| compound | system | theory | remark | initial-state In 1s binding-energy shift (relative to its element's mean in the defect-free film) [eV] | initial-state In 1s binding-energy shift (relative to the same atom without the defect) [eV] |
|---|---|---|---|---|---|
| a-InGaZnO₄ | In atom (bonded to 5 O and 1 H; to 6 O without the defect; 2.06 Å from the defect) at interstitial H (charge -1; as H on metal; nearest metals Ga at 1.6 Å, In at 2.1 Å, In at 2.7 Å, Zn at 3.3 Å and In at 3.4 Å) | DFT-r2SCAN | not checked against measurements; a learned potential made the glass; usually not the lowest form at this charge; without the cell's charged background, about 0.2 eV higher per unit of positive charge; with the core hole its sign may differ | 0.31 | -0.08 |